{"compound": "a-Ga₂O₃", "system": "Ga atom (neighbours O at 1.88, 1.91, 1.95, 1.95 and 2.06 Å; nearest metal Ga at 2.87 Å; 3.17 Å from the defect) at interstitial H (charge 0; as unbonded H; nearest metals Ga at 2.6 Å, Ga at 2.9 Å, Ga at 2.9 Å, Ga at 2.9 Å and Ga at 3.0 Å)", "method": "HSE06 on r2SCAN geometries", "remark": "a learned potential made the glass; the structure isn't a minimum in HSE06; this method's Ga and In couplings were 30 to 70% too small in two measured radicals; the isotropic part lacks core polarization; this form is never the stable one in HSE06", "isotropic average Tr(A)/3 of the ⁶⁹Ga hyperfine tensor [MHz]": -8.6, "smallest-magnitude principal component of the ⁶⁹Ga HFC tensor [MHz]": -8.1, "⁶⁹Ga hyperfine principal value (intermediate in magnitude) [MHz]": -8.8, "principal ⁶⁹Ga hyperfine coupling constant of largest magnitude [MHz]": -8.9}
{"compound": "gallium zinc oxide (amorphous, 5 Ga per 1 Zn)", "system": "Ga atom (neighbours O at 1.82, 1.84 and 1.86 Å; nearest metal Ga at 2.77 Å; 1.89 Å from the defect) at an O vacancy (charge +1; the missing O was bonded to 2 Ga and 1 Zn; nearest metals Ga at 1.9 Å, Ga at 1.9 Å, Zn at 2.6 Å, Ga at 3.1 Å and Ga at 3.3 Å)", "method": "DFT-r2SCAN", "remark": "not checked against measurements; a learned potential made the glass; this method's Ga and In couplings were 30 to 70% too small in two measured radicals; the isotropic part lacks core polarization; this form is never the stable one in HSE06", "isotropic average Tr(A)/3 of the ⁶⁹Ga hyperfine tensor [MHz]": 773, "smallest-magnitude principal component of the ⁶⁹Ga HFC tensor [MHz]": 714, "⁶⁹Ga hyperfine principal value (intermediate in magnitude) [MHz]": 719, "principal ⁶⁹Ga hyperfine coupling constant of largest magnitude [MHz]": 885}
{"compound": "amorphous InGaZnO4 of low density (4.75 g/cm³)", "system": "Ga atom (neighbours O at 1.81, 1.83 and 1.83 Å; nearest metal In at 3.02 Å; 2.05 Å from the defect) at an O vacancy (charge +1; the missing O was bonded to 2 In, 1 Ga and 1 Zn; nearest metals Ga at 2.1 Å, In at 2.1 Å, Zn at 2.6 Å, In at 2.6 Å and Zn at 3.5 Å)", "method": "DFT-r2SCAN", "remark": "not checked against measurements; a learned potential made the glass; this method's Ga and In couplings were 30 to 70% too small in two measured radicals; the isotropic part lacks core polarization; this form is never the stable one in HSE06", "isotropic average Tr(A)/3 of the ⁶⁹Ga hyperfine tensor [MHz]": 605, "smallest-magnitude principal component of the ⁶⁹Ga HFC tensor [MHz]": 576, "⁶⁹Ga hyperfine principal value (intermediate in magnitude) [MHz]": 577, "principal ⁶⁹Ga hyperfine coupling constant of largest magnitude [MHz]": 661}
{"compound": "a-In–Ga–Zn–O with cation ratio In:Ga:Zn = 1:3:6", "system": "Ga atom (neighbours O at 1.82, 1.86, 1.88 and 1.91 Å; nearest metal Ga at 2.97 Å; 5.14 Å from the defect) at an O vacancy holding one H (charge 0; as H on metal; the missing O was bonded to 2 Ga and 2 Zn; nearest metals Zn at 1.8 Å, Zn at 2.2 Å, Ga at 2.7 Å, Ga at 3.1 Å and Ga at 3.4 Å)", "method": "HSE06 on r2SCAN geometries", "remark": "not checked against measurements; a learned potential made the glass; this method's Ga and In couplings were 30 to 70% too small in two measured radicals; the isotropic part lacks core polarization; this form is never the stable one in HSE06", "isotropic average Tr(A)/3 of the ⁶⁹Ga hyperfine tensor [MHz]": 30.1, "smallest-magnitude principal component of the ⁶⁹Ga HFC tensor [MHz]": 28.3, "⁶⁹Ga hyperfine principal value (intermediate in magnitude) [MHz]": 28.6, "principal ⁶⁹Ga hyperfine coupling constant of largest magnitude [MHz]": 33.4}
{"compound": "gallium zinc oxide (amorphous, 1 Ga per 1 Zn)", "system": "Ga atom (neighbours O at 1.83, 1.87, 1.89 and 1.91 Å; nearest metal Ga at 3.08 Å; 4.4 Å from the defect) at an O vacancy holding one H (charge 0; as H on metal; the missing O was bonded to 1 Ga and 3 Zn; nearest metals Zn at 1.7 Å, Zn at 2.0 Å, Ga at 2.2 Å, Zn at 2.7 Å and Ga at 3.3 Å)", "method": "HSE06 on r2SCAN geometries", "remark": "not checked against measurements; a learned potential made the glass; this method's Ga and In couplings were 30 to 70% too small in two measured radicals; the isotropic part lacks core polarization; this form is never the stable one in HSE06", "isotropic average Tr(A)/3 of the ⁶⁹Ga hyperfine tensor [MHz]": 26.5, "smallest-magnitude principal component of the ⁶⁹Ga HFC tensor [MHz]": 25.6, "⁶⁹Ga hyperfine principal value (intermediate in magnitude) [MHz]": 25.9, "principal ⁶⁹Ga hyperfine coupling constant of largest magnitude [MHz]": 27.9}
{"compound": "indium gallium oxide (amorphous, 1 In per 5 Ga)", "system": "Ga atom (neighbours O at 1.84, 1.86, 1.86 and 1.90 Å; nearest metal Ga at 3.04 Å; 5.3 Å from the defect) at an O vacancy holding one H (charge 0; as H on metal; the missing O was bonded to 3 Ga; nearest metals Ga at 1.8 Å, Ga at 1.8 Å, Ga at 2.4 Å, Ga at 3.4 Å and Ga at 3.5 Å)", "method": "DFT-r2SCAN", "remark": "not checked against measurements; a learned potential made the glass; this method's Ga and In couplings were 30 to 70% too small in two measured radicals; the isotropic part lacks core polarization; this form is never the stable one in HSE06", "isotropic average Tr(A)/3 of the ⁶⁹Ga hyperfine tensor [MHz]": 100, "smallest-magnitude principal component of the ⁶⁹Ga HFC tensor [MHz]": 96.0, "⁶⁹Ga hyperfine principal value (intermediate in magnitude) [MHz]": 97.0, "principal ⁶⁹Ga hyperfine coupling constant of largest magnitude [MHz]": 108}